Calculated properties

Crystal	Symmetry	Case	Method	Result
Mo₂SSeTe₂	P3m1	+1.5% biaxial strain in the (0001) plane	PBE+D3(BJ)	ΔE vs. the undeformed cell 5.452 meV atom⁻¹; average in-plane stress (tensile positive) 2.877 GPa
Sc₅Y₂N₇	R3̄m	on the lattice of Sc5In2N7	GGA-PBE	density of states N(E) averaged over approximately EF ± 0.4 eV 0.040 states/eV per atom